Simulation summary

According to r²SCAN+rVV10, one CO molecule in a-SiO₂ with a low mass density (diffusion bottleneck of a single cell, in an Si9O9 ring, centered 2.88 Å from the closest atom of the guest-free glass, closest contact d(C–O) = 2.85 Å) (remark: the glass is a bond-switching model) has a hop length of 5.0 angstrom, a largest shift in position of a glass atom from before to after the hop of 0.1 angstrom, a barrier height of that single hop above the higher of its two minima, at coarser numerical settings of 0.07 eV and an energy barrier for that single jump from its lower-energy side at coarser settings of 0.12 eV. According to r²SCAN+rVV10, one H2O molecule in p-OSG (SiCOH) with 2 CH3 per 3 Si (cell composition Si₂₇C₁₈O₄₅H₅₄) (diffusion bottleneck in a single cell, its center 2.62 Å from the closest atom of the guest-free glass, closest contact d(H···H) = 2.50 Å) (remark: the glass is a bond-switching model; one of the path's saddles is unconfirmed, so the barrier may be too low) has a hop length of 3.1 angstrom, a largest shift in position of a glass atom from before to after the hop of 0.2 angstrom, a barrier height of that single hop above the higher of its two minima, at coarser numerical settings of 0.01 eV and an energy barrier for that single jump from its lower-energy side at coarser settings of 0.13 eV.